Computed values

Within GGA-PBE, GeSc2Se2Te2 (space group Imm2) (remark: doubtful: the gap is so narrow that the bands may be inverted) is found to have a directional harmonic mean hole mass ⟨1/mh*⟩⁻¹ of 0.201 mₑ.
GeSi₃O₈ (space group P3) (at 1.5 GPa) was studied in r²SCAN, where its directional harmonic mean hole mass ⟨1/mh*⟩⁻¹ equals 1.915 mₑ.
Within GGA-PBEsol, Sr2HfZrO6 (space group Pmm2) (remark: doubtful) is found to have a directional harmonic mean hole mass ⟨1/mh*⟩⁻¹ of 1.511 mₑ.
Within r²SCAN, Ca₄PdO₆ (space group R3̄c) (-2.4% biaxial strain in the (0001) plane) is found to have a directional harmonic mean hole mass ⟨1/mh*⟩⁻¹ of 1.885 mₑ, an elastic strain energy of 11.18 meV per atom and a mean biaxial stress (tension positive) of -5.796 GPa.
Within rSCAN, TlCuO (space group Cmcm) is found to have a directional harmonic mean hole mass ⟨1/mh*⟩⁻¹ of 0.638 mₑ.
K₂GeBr₆ (space group P4/mnc) was studied in GGA-PBE (remark: doubtful), where its directional harmonic mean hole mass ⟨1/mh*⟩⁻¹ equals 1.342 mₑ.
Ba₃SnTi₂O₉ (space group P4/mmm) (at 16 GPa) was studied in GGA-PBE (remark: doubtful), where its directional harmonic mean hole mass ⟨1/mh*⟩⁻¹ equals 1.331 mₑ.
BiSbSTe₂ (space group R3m) was studied in DFT-LDA, where its directional harmonic mean hole mass ⟨1/mh*⟩⁻¹ equals 0.188 mₑ.
GeSi₇C₈ (space group R3m) was studied in rSCAN, where its directional harmonic mean hole mass ⟨1/mh*⟩⁻¹ equals 0.601 mₑ.
Within DFT-LDA, NaMg4LaAs4 (space group P2/m) is found to have a directional harmonic mean hole mass ⟨1/mh*⟩⁻¹ of 0.269 mₑ.
Within DFT-LDA, GeSiP₂ (space group P3m1) (at 1 GPa) is found to have a directional harmonic mean hole mass ⟨1/mh*⟩⁻¹ of 0.408 mₑ.
Within PBE+D3(BJ), MoSeTe (space group R3m) (+1.5% shear strain between [1-100] and [0001]) is found to have a directional harmonic mean hole mass ⟨1/mh*⟩⁻¹ of 1.053 mₑ, an elastic strain energy of 0.434 meV per atom and a tangential stress of 0.436 GPa.
Within r²SCAN, GeSi₂O₆ (space group C2) (+2.4% uniaxial strain along [100]) (remark: doubtful) is found to have a directional harmonic mean hole mass ⟨1/mh*⟩⁻¹ of 3.168 mₑ.
hafnium zirconate (space group P2₁/m) (-1% biaxial strain in the (010) plane) was studied in WC (remark: doubtful: the differences between the cells may be largely numerical noise or rounding), where its directional harmonic mean hole mass ⟨1/mh*⟩⁻¹ equals 1.191 mₑ.
Be₂Zn₂S₃Se (space group P3m1) was studied in revPBE, where its directional harmonic mean hole mass ⟨1/mh*⟩⁻¹ equals 0.423 mₑ.
WMo3S6Se2 (space group Pm) (+1% uniaxial strain along [010], other dimensions held) was studied in GFN1-xTB (tight binding) (remark: doubtful: it relaxed to a cell whose proportions differ from the given one's by over 8%), where its directional harmonic mean hole mass ⟨1/mh*⟩⁻¹ equals 0.956 mₑ, its elastic strain energy equals 0.866 meV per atom and its uniaxial stress (tension positive) equals 1.516 GPa.
Within r²SCAN, novgorodovaite (CaCH₂O₃Cl) (remark: doubtful) is found to have a directional harmonic mean hole mass ⟨1/mh*⟩⁻¹ of 2.870 mₑ.
Ga₂AlBN₄ (space group Pm) (on the lattice of In2AlBN4) was studied in GGA-PBEsol (remark: doubtful), where its directional harmonic mean hole mass ⟨1/mh*⟩⁻¹ equals 0.424 mₑ.
Within optB88-vdW, GeSn₃S₅Se₃ (space group Pm) (+1.6% biaxial strain in the (001) plane) is found to have a directional harmonic mean hole mass ⟨1/mh*⟩⁻¹ of 0.561 mₑ.
La₂LuAlO₆ (space group C2/m) (-1.6% uniaxial strain along [001]) was studied in r²SCAN, where its directional harmonic mean hole mass ⟨1/mh*⟩⁻¹ equals 1.442 mₑ, its elastic strain energy equals 2.850 meV per atom and its uniaxial stress (tension positive) equals -4.275 GPa.
A two-dimensional crystal of BiSbTe₃ was studied in GGA-PBEsol, where its directional harmonic mean hole mass ⟨1/mh*⟩⁻¹ equals 0.685 mₑ.
Within rVV10, MoWTe4 (space group P-6m2) (remark: doubtful) is found to have a directional harmonic mean hole mass ⟨1/mh*⟩⁻¹ of 1.372 mₑ.
Within DFT-LDA, ScGa₂AlO₆ (space group Cm) is found to have a directional harmonic mean hole mass ⟨1/mh*⟩⁻¹ of 2.526 mₑ.
NiPtF₆ (space group R3̄) was studied in DFT-LDA, where its directional harmonic mean hole mass ⟨1/mh*⟩⁻¹ equals 4.601 mₑ and its largest atomic spin magnetic moment equals 1.536 μ_B.